Simulation summary

Crystal	Space group	Case	Theory	Remark	Result
rock salt Zn0.67Mg0.33O with Se on 4.17% of the anion sites	-	zero stress, one Zn32Mg16O46Se2 special quasirandom structure (SQS)	r2SCAN+rVV10	-	effective coordination number around Zn 5.6; average bond length of Zn 2.138 Å; effective coordination number around Mg 6.0; average bond length of Mg 2.115 Å; effective coordination number around O 5.8; average bond length of O 2.124 Å
zinc-blende GaP	F-43m	Bi on Ga's site	DD-RSH-CAM	spin-orbit coupling matters here, and is left out	(2+/+) double donor level above the valence band 0.61 eV; (2+/+) double donor level below the conduction band 1.70 eV; (+/0) donor level above the valence band 1.10 eV; (+/0) donor level below the conduction band 1.21 eV
diamond cubic Si	Fd-3m	S on Si's site next to Se on Si's site, net spin 1 μB at charge +1 and 0 μB at charge 0	HSE06	depends on the cell's size	mass-weighted displacement ΔQ between charge states +1 and 0 0.47 amu^½ Å; ΔR_max between charge states +1 and 0 0.02 Å
Co	#194	shear plane (0001), shear direction [1-100], remaining stresses zero	PBEsol	not checked against measurements	engineering shear strain γ at the ideal shear strength 9.4 %
interstitial H in amorphous In-Zn oxide (In:Zn = 1:2)	-	156-atom sample no. 3, Fermi level at the conduction band minimum, against ½H2	DD-PBE0	a learned potential made the glass; the activation energy is too high, to judge by measurements	E_f + Em (lowest formation energy, long-range migration barrier), q = +1 0.24 eV
amorphous In-Ga-Zn oxide (In:Ga:Zn = 2:1:2)	-	O atom (bonded to 3 In and 1 Ga; 3.28 Å from the defect) at an O vacancy holding one H (charge +1; as H on metal; the missing O was bonded to 3 In and 1 Zn; nearest metals In at 1.8 Å, Zn at 2.0 Å, In at 2.2 Å, Ga at 3.5 Å and Zn at 3.7 Å)	r²SCAN	such values missed their lab check; a learned potential made the glass; includes a lasting rearrangement of the glass; the sign means little, as η is near 1	C_Q (e²qQ/h) of ¹⁷O -3.78 MHz; quadrupolar asymmetry parameter ηQ 0.91
single V atom on freestanding GaSe monolayer with one Se vacancy in the top Se layer	-	adatom binding site reached from the lower side	r2SCAN+rVV10	-	V Bader charge 1.15 e; Hirshfeld spin moment of V 2.74 μ_B; net spin moment 3 μ_B; shortest V–Se distance d_min 2.45 Å; shortest V–Ga distance d_min 2.73 Å
gaseous Ru(dmbd)(CO)2	-	name: dicarbonyl(2,3-dimethylbutadiene)ruthenium	binary-encounter-Bethe (BEB) theory on G0W0 levels//ωB97X-D3(BJ)	not checked against measurements	peak total electron-impact ionisation cross-section 29.1 Å²; position of the maximum in the electron ionisation cross-section 76 eV
(0001) surface of LaF3	-	reaction La* + F* + CF3COOH(g) → La(CF3COO)* + HF(g) at a top La atom (originally bonded to 9 F), cell area 1.33 nm²	HSE06-D3(BJ)//r2SCAN+rVV10	not checked against measurements	reaction energy for uptake of the ligand -0.24 eV
amorphous SiO2 with a surface OH concentration of 4.1 × 10¹⁴ cm⁻²	-	etch step (*O)SiF3 + CHF3(g) → *OCHF2 + SiF4(g) (CHF3 breaking the last Si-O back bond; once the site has reacted with 2 HF), at the silicon atom originally bound to fluorine at 1.56, 1.57 and 1.57 Å and to oxygen at 1.60 Å, with the 1.60 Å bond being cleaved, 1.45 nm² slab model	r2SCAN+rVV10	not checked against measurements; one patch of a glass that a learned potential made; one site of one small amorphous model; the surface is metastable, as it has a lower form	energy of adsorption before reaction (negative = favourable) -0.37 eV; ΔE_rxn with reactants and products at infinite separation 0.21 eV; ΔE_rxn (separated reactants → separated products, best site found) -0.10 eV; energy of the adsorbed products relative to the separated reactants -0.19 eV
sapphire (Al2O3)	-	defect pair of substitutional gallium on the aluminum site and substitutional carbon on the oxygen site, charge -1, spin 1/2, about C1 symmetry, nucleus: Al with 5 O at 1.85 to 2.10 Å and 1 C at 1.98 Å, 1.98 Å from the atom with the most spin	r2SCAN on HSE06 geometries	the isotropic part lacks core polarization	isotropic ²⁷Al HFCC 39.2 MHz; ²⁷Al dipolar hyperfine coupling b (A∥ = a_iso + 2b) 5.56 MHz
ordered Hf0.5Zr0.5O2	#7	defect pair of substitutional yttrium on the zirconium site and substitutional fluorine on the oxygen site, polar orthorhombic phase, Hf and Zr in alternate (001) planes, charge 0, on the O site with 2 Zr at 2.04 to 2.16 Å and 1 Hf at 2.13 Å, atom: F with 1 Hf at 2.17 Å, 1 Y at 2.20 Å, 1 Zr at 2.26 Å and 6 O at 2.41 to 2.79 Å, part of the defect	r²SCAN	-	ground-state q_Bader(F) -0.81 e
β-Si3N4	-	rhodium interstitial, charge +2, spin 1/2, about Ci symmetry, nucleus: N with 3 Si at 1.75 to 1.76 Å and 1 Rh at 2.49 Å, 2.49 Å from the atom with the most spin, mean of 2 alike	HSE06	-	Np↑ − Np↓ in the atom's PAW sphere 0.066 electrons
amorphous Ga-Zn-O with Ga:Zn = 1:2	-	O atom (of a hydroxyl; neighbours Zn at 2.08 Å (which has 4 O), Zn at 2.21 Å (3 O), Zn at 2.24 Å (5 O); H at 0.969 Å; 0.97 Å from the defect) at interstitial H (charge -1; as a hydroxyl; nearest metals Zn at 2.3 Å, Zn at 2.4 Å, Zn at 2.6 Å, Zn at 2.7 Å and Ga at 3.0 Å)	HSE06 on r2SCAN geometries	such values missed their lab check; a learned potential made the glass; metals trap two of the electrons, and in HSE06 such forms are almost never as stable as charge +1; includes a lasting rearrangement of the glass	C_Q (e²qQ/h) of ¹⁷O -6.66 MHz; quadrupolar asymmetry parameter ηQ 0.26
m-ZrO2	-	substitutional palladium on the zirconium site, charge +2, spin 1, about C1 symmetry, nucleus: O with 1 Pd at 2.10 Å and 3 Zr at 2.20 to 2.53 Å, 3.13 Å from the atom with the most spin	HSE06	a lower, rearranged state exists	oxygen-17 hyperfine interaction tensor eigenvalue closest to zero -1.13 MHz; ¹⁷O A-tensor eigenvalue of intermediate magnitude -1.92 MHz; oxygen-17 hyperfine interaction tensor eigenvalue farthest from zero -15.5 MHz; core-polarization contribution to the ¹⁷O isotropic hyperfine coupling constant 4.01 MHz
Ta(110) (clean surface)	-	ordered monolayer of the carboxylic acid C12H24O2 (R-COOH → RCOO* + ½ H2, R = undecyl), molecules packed at 4.35 per nm², 1 to a cell	rev-vdW-DF2	this kind of calculation missed its lab check; such changes were mostly too negative; a carboxylate has bent over, and binds through its carbon too	ΔΦ -1.53 eV
missing O atom with 2 H atoms added, near the boundary of monoclinic HfO2(001) on amorphous SiO2	-	located in the monoclinic-phase HfO2, 2.5 Å off interface #1	r²SCAN	one site in one model; not checked against measurements	binding energy (positive if bound) relative to 2 separate atoms of interstitial H 4.7 Å into the monoclinic HfO2 (Fermi level at mid-gap of monoclinic HfO2) 2.07 eV; binding energy (positive if bound) relative to 2 separate atoms of interstitial H 4.7 Å into the monoclinic HfO2 (Fermi level at the CBM of monoclinic HfO2) 1.11 eV
bare bixbyite In2O3(111)	-	surface In atom (bonded to 5 O, and to I of the adsorbate; 0.8 Å below the adsorbate-free surface's top heavy atom) beside reacted SiH2I2 (split into H2ISi (on O) and I (on In)), coverage 0.56 per nm²	HSE06 ΔSCF on r2SCAN+rVV10 geometries	its lab check passed, but had no case like this; other products may be lower	XPS chemical shift of In 3d5/2 from the substrate component -0.18 eV
gaseous Si(NMe2)2(NEtMe)	-	name: bis(dimethylamido)(ethylmethylamido)silicon	G0W0@ωB97X-D3(BJ)//ωB97X-D3(BJ)	not checked against measurements	IE of occupied level 19, numbered from the top with degenerate levels merged 17.1 eV; IE of occupied level 20, numbered from the top with degenerate levels merged 19.5 eV; IE of occupied level 21, numbered from the top with degenerate levels merged 20.1 eV; IE of occupied level 22, numbered from the top with degenerate levels merged 20.6 eV; IE of occupied level 23, numbered from the top with degenerate levels merged 20.7 eV; IE of occupied level 24, numbered from the top with degenerate levels merged 21.7 eV
gaseous CrO2(NEtMe)2	-	name: bis(ethylmethylamido)dioxochromium	binary-encounter-Bethe (BEB) theory on Hartree-Fock orbitals with an ωB97M-V threshold	not checked against measurements; its ionization threshold is unsure	total cross section for ionization by electron impact at 8 eV 0.0520 Å²; total cross section for ionization by electron impact at 10 eV 0.432 Å²; total cross section for ionization by electron impact at 12 eV 0.858 Å²; total cross section for ionization by electron impact at 15 eV 2.19 Å²; total cross section for ionization by electron impact at 20 eV 6.94 Å²; total cross section for ionization by electron impact at 30 eV 14.9 Å²
bare (0001)-oriented Ru	-	band of the antisymmetric C-H stretch of CH3 bonded to N (2 modes per cell) at the reacting site before the step NMe2* → MeN=CH2* + H* (earlier: NMe2 is adsorbed alone), simulation cell of 1.0 nm²	rev-vdW-DF2	-	bond length averaged over the stretching bonds 1.107 Å
a-HfO2 with OH coverage of 6.7 nm⁻²	-	Al atom (bonded to C and 2 Cl, and to 2 O of the surface) of intact adsorbed AlMeCl2, 0.84 nm⁻² coverage	r2SCAN+rVV10	one small patch, and a learned potential made the glass; partly dissociated, with a bond stretched by over 18%	d(Al–C) 1.94 Å; d_min(Al–Cl) 2.32 Å; maximum Al–Cl bond length 2.59 Å; shortest Al–O bond length to the surface 1.83 Å; longest Al–O bond length to the surface 1.84 Å; height h above the top non-H atom of the adsorbate-free slab 0.2 Å
the aqueous cleavage of the Si-N bond of Si(OH)3-NHSi(OH)3 (a cluster model of silicon nitride) by HF with HCl	-	3 further explicit waters, etchant at 1 mol/L, its parts already together, associative path	LC-ωPBE-D3(BJ)/SMD//B3LYP-D4	this method missed its lab check; the change with temperature is unreliable; ωB97M-V's Si-N barriers are far below those from measured etch rates	log10 of the pseudo-first-order Eyring rate constant per bond in s⁻¹ at 80 °C and 1 mol/L preassociated etchant 8.5
isolated P adatom on the bare InAs(110) surface	-	-	r2SCAN+rVV10	not checked against measurements; one such structure, met by chance	adsorption energy referenced to the free atom, for the incorporated or reconstructed state -2.303 eV